Computed values

crystal; symmetry; case; method; calculated direct band gap [eV]
Sn2SrCaO6; P4/mmm; under 4 GPa pressure; HSE06@PBE; 3.759
ordered SnS1.5Se0.5; Imm2; +1.5% biaxial (001) strain at constant perpendicular cell length; mBJ; 1.551